formula; space group; method; result
Y2O2(CN2); P-3m1; HSE06; calculated energy gap 5.20 eV
PbSnI4; C2/m; r²SCAN; "electron density-of-states effective mass 0.43 m₀; effective electron mass mn* in the direction of lowest mass 0.27 m₀; heaviest principal electron mass 1.29 m₀; energy separation to the next conduction band at the CBM 0.56 eV; m*_DOS,h 1.20 m₀; hole effective mass in the lightest direction 0.74 m₀"